With RPBE, we obtain for a neutral B interstitial in LaB6 (Pm-3m) (28-atom cell, La-rich) (remark: doubtful: it includes the strain energy of another functional's geometry) a ΔEf of 4.8 eV.

With rev-vdW-DF2, we obtain for a neutral B vacancy in YB2C2 (P4/mbm) (40-atom cell, from the pure elements) (remark: doubtful: it includes the strain energy of another functional's geometry) a ΔEf of 2.9 eV.

With MACE-MPA-0 (machine-learned potential), we obtain for a neutral native O interstitial in matlockite-type BiOBr (24-atom host supercell, chemical potentials taken from the elemental phases) (remark: doubtful: it includes the strain energy of another functional's geometry) a ΔEf of 0.7 eV.

With MACE-MPA-0+D3(BJ) (machine-learned potential), we obtain for a neutral O interstitial in PbSb2O6-type SrSb2O6 (P-31m) (27-atom cell, from the pure elements) a ΔEf of 1.5 eV.

Calculations on a neutral native Cl interstitial in rocksalt CsCl (cesium-rich, 32 atoms/cell) with LDA (remark: doubtful: it includes the strain energy of another functional's geometry) yield a ΔEf of 5.3 eV.

With PET-OMat-S (machine-learned potential), we obtain for a neutral Al-on-Cu antisite in AlCuNi (P3m1) (27-atom host supercell, chemical potentials taken from the elemental phases) a ΔEf of -0.7 eV.

With GGA-PBEsol, we obtain for a neutral As-on-In antisite in wurtzite InAs (P6_3mc) (arsenic-rich, 36 atoms/cell) a ΔEf of 1.2 eV.

Calculations on a neutral Si-on-C antisite (site 3 of 3) in SnSi5C6 (C2) (36-atom cell, from the pure elements) with r²SCAN+rVV10 (remark: doubtful: it includes the strain energy of another functional's geometry) yield a ΔEf of 3.4 eV.

With PET-OMat-S (machine-learned potential), we obtain for a neutral vacant Ta site in NbTaC (P3m1) (27-atom host supercell, chemical potentials taken from the elemental phases) a ΔEf of 4.3 eV.

Calculations on a neutral In vacancy in InPS4 (I-4) (30-atom cell, from the pure elements) with PBEsol+D3(BJ) (remark: doubtful: it includes the strain energy of another functional's geometry) yield a ΔEf of 4.1 eV.

Calculations on neutral interstitial C in LaZn2 (Fd-3m) (zinc-rich, 24 atoms/cell) with GGA-PBEsol (remark: doubtful: it includes the strain energy of another functional's geometry) yield a ΔEf of 2.0 eV.

Calculations on a neutral vacant S site in galena (PbS) (Fm-3m) (lead-rich, 32 atoms/cell) with GGA-PBEsol (remark: doubtful: it includes the strain energy of another functional's geometry) yield a ΔEf of 1.2 eV.

With GGA-PBE, we obtain for a neutral native Al interstitial in AlN (nitrogen-rich, 48 atoms/cell) (remark: doubtful: it includes the strain energy of another functional's geometry) a ΔEf of 12.8 eV.

Calculations on a neutral Pd-on-Se antisite in Pd3LaSe4 (Pm-3n) (32-atom host supercell, chemical potentials taken from the elemental phases) with GGA-PBE yield a ΔEf of 2.0 eV.

With GGA-PBE, we obtain for a neutral Ga-on-Te antisite in Ga2S2Te (I4_1md) (30-atom host supercell, chemical potentials taken from the elemental phases) (remark: doubtful: it includes the strain energy of another functional's geometry) a ΔEf of 2.0 eV.

Calculations on a neutral B vacancy in NiB (Cmcm) (24-atom cell, B-rich) with r²SCAN yield a ΔEf of 0.2 eV.

Calculations on a neutral vacant O site (next to 2 Ga) in ordered In0.5GaAl0.5O3 (Cm) (30-atom host supercell, chemical potentials taken from the elemental phases) with MACE-MPA-0 (machine-learned potential) yield a ΔEf of 4.4 eV.

With optB88-vdW, we obtain for a neutral vacant Ta site (site 2 of 2) in Nb4Ta2C3 (Cm) (27-atom host supercell, chemical potentials taken from the elemental phases) (remark: doubtful: it includes the strain energy of another functional's geometry) a ΔEf of 4.5 eV.

Calculations on a neutral F interstitial in GaIn3O6 (R3) (40-atom cell, from the pure elements) with rev-vdW-DF2 (remark: doubtful: it includes the strain energy of another functional's geometry) yield a ΔEf of 0.8 eV.

Calculations on a neutral Se vacancy in VMoS2Se2 (P-6m2) (24-atom cell, from the pure elements) with PBE+D3(BJ) yield a ΔEf of 2.0 eV.

With GGA-PBEsol, we obtain for a neutral vacant O site (site 5 of 5) in In2GeSiO7 (Cm) (33-atom host supercell, chemical potentials taken from the elemental phases) a ΔEf of 3.6 eV.

With MACE-MPA-0 (machine-learned potential), we obtain for a neutral vacant N site (next to 2 Ge and 1 Si) in GeSiN2O (P1) (30-atom host supercell, chemical potentials taken from the elemental phases) a ΔEf of 2.7 eV.

With vdW-DF2, we obtain for a neutral vacant Zn site (site 3 of 3) in ordered Mg0.4Zn0.6S0.8Se0.2 (R3m) (40-atom host supercell, chemical potentials taken from the elemental phases) (remark: doubtful: it includes the strain energy of another functional's geometry) a ΔEf of 3.8 eV.

With MACE-MPA-0+D3(BJ) (machine-learned potential), we obtain for a neutral W-on-Mo antisite in ordered W0.5Mo0.5STe (P3m1) (24-atom host supercell, chemical potentials taken from the elemental phases) a ΔEf of 0.3 eV.